Calculated properties

We ran r2SCAN+U on K2Fe2O(AsO4)2 (P-1) and found that its E_f is -1.70 eV/atom.

We ran r2SCAN on face-centered cubic Li and found that its E_f is 0.00 eV/atom.

When half-Heusler MgCuSb (F-43m) is calculated with r2SCAN, the E_f is -0.34 eV/atom.

When NaNb3Se6 (P-62m) is calculated with r2SCAN, the E_f is -1.12 eV/atom.

When Lu3IrO6 (R-3) is calculated with r2SCAN, the E_f is -3.04 eV/atom.

We ran r2SCAN+D3 on BaHfSe3 (Pnma) and found that its E_f is -1.92 eV/atom.

We ran r2SCAN+rVV10 on FeGa4N5 (I-4m2) and found that its E_f is -0.58 eV/atom.

When NiVO3 (Pnma) is calculated with r2SCAN+rVV10, the E_f is -2.10 eV/atom.

When Na2Ca4Te2Se3 (P-3m1) is calculated with r2SCAN+rVV10, the E_f is -1.84 eV/atom.

When CaNi3 (P6_3/mmc) is calculated with r2SCAN+rVV10, the E_f is -0.01 eV/atom.

When LiNbI2Br4 (C2) is calculated with HSEsol, the E_f is -0.99 eV/atom.

When LaAlI (P-3m1) is calculated with r2SCAN+rVV10, the E_f is -1.13 eV/atom.

When LuSb3O8 (C2) is calculated with r2SCAN+rVV10, the E_f is -2.07 eV/atom.

When Li3MnCr2O6 (P-1) is calculated with r2SCAN+U, the E_f is -2.32 eV/atom.

When MoBrF2 (Immm) is calculated with r2SCAN+rVV10, the E_f is -1.99 eV/atom.

We ran PBE+U on BaLaMn2O6 (R-3) and found that its E_f is -2.62 eV/atom.